DFT results

With PBEsol+D3(BJ), we obtain for ordered In₀.₅Ga₀.₂₅Al₀.₂₅Sb₀.₇₅P₀.₂₅ (space group P1) (remark: doubtful: it includes the strain energy of another functional's geometry) a mixing energy relative to In₂GaAlP₄ and In₂GaAlSb₄ in the I-4 structure of 20.26 meV per atom.